| formula | functional | remark | electron injection barrier [eV] | hole injection barrier [eV] |
|---|---|---|---|---|
| SmRh(100)/KH(100) stack | r2SCAN+rVV10 with HSE06 band edges | this method failed a lab check: a barrier's change between two metals on one substrate; 4f levels left out | 0.420 | 4.09 |